Simulation summary

- MgPt3Si in Cm: DFT (r2SCAN) interband part of Im ε(ω) at a photon energy of 3 eV 11, interband part of Im ε(ω) at a photon energy of 5 eV 6.5
- ScMg3Pd3 in R3m: DFT (r2SCAN) interband part of Im ε(ω) at a photon energy of 3 eV 7.2, interband part of Im ε(ω) at a photon energy of 5 eV 5.4
- Ni3Ge2 in Pmma: DFT (r2SCAN) interband part of Im ε(ω) at a photon energy of 0.5 eV 61, interband part of Im ε(ω) at a photon energy of 0.75 eV 43, interband part of Im ε(ω) at a photon energy of 1 eV 37, interband part of Im ε(ω) at a photon energy of 1.25 eV 35, interband part of Im ε(ω) at a photon energy of 1.5 eV 26, interband part of Im ε(ω) at a photon energy of 2 eV 15
- ordered Ca2In0.5Al0.5 in C2/c: DFT (r2SCAN) interband part of Im ε(ω) at a photon energy of 0.5 eV 45, interband part of Im ε(ω) at a photon energy of 0.75 eV 49, interband part of Im ε(ω) at a photon energy of 1 eV 41, interband part of Im ε(ω) at a photon energy of 1.25 eV 31, interband part of Im ε(ω) at a photon energy of 1.5 eV 24, interband part of Im ε(ω) at a photon energy of 2 eV 11
- Sc5Rh2Ga5 in Immm: DFT (r2SCAN) interband part of Im ε(ω) at a photon energy of 0.5 eV 37, interband part of Im ε(ω) at a photon energy of 0.75 eV 33, interband part of Im ε(ω) at a photon energy of 1 eV 33, interband part of Im ε(ω) at a photon energy of 1.25 eV 26, interband part of Im ε(ω) at a photon energy of 1.5 eV 25, interband part of Im ε(ω) at a photon energy of 2 eV 19
- Y6GeTe2S3 in C2/m: DFT (r2SCAN) interband part of Im ε(ω) at a photon energy of 3 eV 6.1, interband part of Im ε(ω) at a photon energy of 5 eV 6.8
- VRuPt2 in P4/mmm: DFT (r2SCAN) interband part of Im ε(ω) at a photon energy of 3 eV 24, interband part of Im ε(ω) at a photon energy of 5 eV 6.9
- Y3Rh9Si2Bi3 in P-62m: DFT (r2SCAN) interband part of Im ε(ω) at a photon energy of 3 eV 12, interband part of Im ε(ω) at a photon energy of 5 eV 11
- YAgAl4Ge2 in R-3m: DFT (r2SCAN) interband part of Im ε(ω) at a photon energy of 0.5 eV 24, interband part of Im ε(ω) at a photon energy of 0.75 eV 14, interband part of Im ε(ω) at a photon energy of 1 eV 13, interband part of Im ε(ω) at a photon energy of 1.25 eV 13, interband part of Im ε(ω) at a photon energy of 1.5 eV 15, interband part of Im ε(ω) at a photon energy of 2 eV 22
- La8AsP3S4 in R-3m: r²SCAN+rVV10 interband part of Im ε(ω) at a photon energy of 0.5 eV 2.4, interband part of Im ε(ω) at a photon energy of 0.75 eV 0.92, interband part of Im ε(ω) at a photon energy of 1 eV 0.43, interband part of Im ε(ω) at a photon energy of 1.25 eV 0.24, interband part of Im ε(ω) at a photon energy of 1.5 eV 0.22, interband part of Im ε(ω) at a photon energy of 2 eV 0.70
- Sc2ZrSi2 in P4/mbm: DFT (r2SCAN) interband part of Im ε(ω) at a photon energy of 3 eV 11, interband part of Im ε(ω) at a photon energy of 5 eV 9.1
- Ca3Ag2Al in P4/mmm: DFT (r2SCAN) interband part of Im ε(ω) at a photon energy of 0.5 eV 48, interband part of Im ε(ω) at a photon energy of 0.75 eV 32, interband part of Im ε(ω) at a photon energy of 1 eV 16, interband part of Im ε(ω) at a photon energy of 1.25 eV 12, interband part of Im ε(ω) at a photon energy of 1.5 eV 9.5, interband part of Im ε(ω) at a photon energy of 2 eV 7.8